Calculated properties

c-Si, Pd on a lattice site (PdSi), charge -1, spin 1/2, about C1 symmetry, nucleus: Si with 3 Si at 2.34 to 2.37 Å and 1 Pd at 2.35 Å, 2.35 Å from the atom with the most spin by r2SCAN on HSE06 geometries (remark: not the lowest state that a search found; the ground state is unsure) => net spin on the atom (in its Voronoi cell) 0.175 electrons